crystal	space group	case	method	remark	result
cubic Y2O3	#206	nickel-on-yttrium substitution, at the Y site with 6 O neighbors (average distance 2.28 Å), spin moment 0 μB in the +1 charge state and 1 μB in the 0 charge state	r2SCAN	a lower electronic state was found; the host also self-traps holes; such energies were too low in their lab check	vertical photoionization energy (hole release from charge +1) 2.15 eV
In-Ga-Zn oxide (amorphous, 10:1:1 metal atomic ratio)	-	O atom (bonded to 2 In and 1 Ga; 3.94 Å from the defect) at an O vacancy (charge +2; the missing O was bonded to 4 In; nearest metals In at 2.2 Å, In at 2.4 Å, In at 2.7 Å, In at 2.8 Å and In at 3.5 Å)	r2SCAN	not checked against measurements; a learned potential made the glass; without the cell's charged background, about 0.2 eV higher per unit of positive charge; with the core hole its sign may differ	initial-state O 1s binding-energy shift (relative to its element's mean in the defect-free film) 0.03 eV; initial-state O 1s binding-energy shift (relative to the same atom without the defect) -0.02 eV
H_i defect in amorphous In-Ga-Zn oxide, cation ratio In:Ga:Zn = 3:2:1	-	N = 174 atoms, sample 3	r2SCAN + transition-state theory	a learned potential made the glass; not checked against measurements	ratio of the proton's diffusivity to the deuteron's (at 100 °C) 2.5
reaction Al(MeCp)I* → Al(MeCp)* + I* on Al-terminated D023-ZrAl3(110)	-	-	r2SCAN+rVV10//rev-vdW-DF2	this method puts whole depositions too far uphill	reaction energy (each species adsorbed separately) -0.23 eV
a regular Si-Si bond near the interface of nitrided SiO2 on Si(001)	-	1.1 Å into the Si from interface 2, at a site bonded to 1 O + 3 Si	HSE06	one site in one model	shortest distance across the site, Si-Si (charge state 0) 2.34 Å
pristine GaN(10-10)	-	band of the symmetric Ga-N stretch of N bonded to three Ga and Hf (mixed with the skeletal bend at Ga bonded to four N; 2 modes per cell) at the reacting site after the step Hf(NMe2)4 → Hf(NMe2)3* + NMe2*, in-plane cell area of 1.0 nm²	r2SCAN+rVV10	the product may have lower forms	harmonic wavenumber (intensity-weighted mean) 445 cm-1; harmonic wavenumber with D in place of H 410 cm-1
Si0.5Ge0.5(100)-(2×1) with one H per dimer atom plus 13.1 additional O per nm²	-	recoil ejection of SiO2(OH)2 from the surface, kick along the outward normal to the group SiO2(OH)2 as a whole with ligands that it shared with its neighbours, which has 1 O-Ge and 1 O-Si bonds to the surface and whose Si lies 1.80 Å below the highest atom, 1.22 nm² cell at 0 K	RPBE on r2SCAN geometries	not checked against measurements	frozen-atom removal energy (to take neutral SiO2(OH)2 far away with every atom frozen) 9.04 eV
bare Si(111)-2×2 with adatoms	-	band of the wag of PH2 bonded to Si (one mode per cell) at the reacting site after the step PH3(g) → PH2* + H* (at an adatom and the nearest rest atom (bare Si and bare Si)), in-plane cell area of 1.5 nm²	rev-vdW-DF2	not checked against measurements; the product may have lower forms	infrared intensity (per cell, field normal to the surface) 0.1 km/mol
near-interface O vacancy in Al2SiO5/GaN(0001)	-	at 1.5 Å from interface 2 into amorphous Al2SiO5 (GaN (000-1), N face, against Al2SiO5), site bonded to 2 Al plus 1 Si	TASK	one site in one model; the defect moves or rebonds away from this site; its rebonding leaves an atom further out short of a bond; a lower structure may be missing; the same calculation in HSE06 missed its lab check	transition level above valence band of GaN (+2/0) 2.88 eV
surface reaction CH3NH2_ads → CH2NH2_ads + H_ads on RuAl(110), Al/Ru termination	-	-	rev-vdW-DF2	-	C-H distance in the transition state (breaking bond) 1.48 Å; magnitude of the transition state's imaginary frequency (rigid slab) 901 cm-1; net Bader charge on the adsorbate in the transition state -0.06 e; zero-point correction to the forward barrier -0.17 eV
hexagonal La2O3	-	defect pair of a missing oxygen atom and an yttrium-on-lanthanum substitution, charge +2, on the O site with 4 La at 2.37 to 2.45 Å, atom: O with 1 Y at 2.39 Å and 5 La at 2.67 to 3.03 Å, 2.4 Å from the defect	HSE06 ΔSCF on r2SCAN geometries	such values missed their lab check	core-level O 1s binding-energy shift (relative to the same site in the perfect crystal) 0.27 eV; core-level O 1s binding-energy shift (relative to the mean over O's sites in the perfect crystal) 0.01 eV
free-standing ZrO2 slab (parent phase: tetragonal P42/nmc, orientation: (110), cation layers: 6)	-	indexed with a = 3.6 Å, b = 3.6 Å, c = 5.2 Å, coverage of 1 HCl per 26 Å² on each surface	r2SCAN+rVV10	not checked against measurements; it may have no barrier to the lower form; sensitive to the arrangement of H; only metastable	change from the bulk in the spacing between cation layers 1 and 2 (counted from the face with the higher vacuum level) -2.2 %; change from the bulk in the spacing between cation layers 2 and 3 (counted from the face with the higher vacuum level) 1.2 %; change from the bulk in the spacing between cation layers 3 and 4 (counted from the face with the higher vacuum level) -0.3 %; change from the bulk in the spacing between cation layers 4 and 5 (counted from the face with the higher vacuum level) 3.4 %; change from the bulk in the spacing between cation layers 5 and 6 (counted from the face with the higher vacuum level) -4.2 %
the reaction Al(N(CH3)2)Cl* → Al(N(CH3)2)* + Cl* on Al/Cu-terminated θ-CuAl2(101)	-	-	optB88-vdW//rev-vdW-DF2	this method puts whole depositions too far uphill	reaction energy (each species adsorbed separately) 0.32 eV
α-phase Ga2O3 (space group R-3c) with 6.25% of the Ga atoms replaced by Ta (2.6×10²¹ cm⁻³)	-	non-SOC calculation, ordered array of neutral impurities, host at its undoped r2SCAN lattice constants	HSE06 on r2SCAN geometries	not checked against measurements; one dopant per cell can't show mixed charge states; dopant states pin the Fermi level, so the carrier count is an estimate	number of free electrons per dopant 0.09
corundum (Al2O3)	-	defect pair of a lanthanum-on-aluminum substitution and a carbon-on-aluminum substitution, charge -2, spin 1/2, about C1 symmetry, nucleus: O with 1 C at 1.41 Å, 2 Al at 1.87 to 1.91 Å and 1 La at 2.19 Å, 1.41 Å from the atom with the most spin	DD-PBE0 on HSE06 geometries	-	isotropic ¹⁷O hyperfine coupling a -11.1 MHz; axial ¹⁷O hyperfine coupling b (A∥ = a + 2b) -9.88 MHz; quadrupole coupling eQVzz/h of ¹⁷O -7.38 MHz; net spin on the atom (in its Voronoi cell) 0.056 electrons
clean rhodium (111) surface	-	ordered monolayer of the sulfonic acid C4H10O3S (R-SO3H → RSO3* + ½ H2, R = butyl), areal density 4.6 nm⁻², 2-molecule supercell	rev-vdW-DF2	this kind of calculation missed its lab check	monolayer thickness (from the uncoated surface's top atom to the molecules', not counting H) 7.1 Å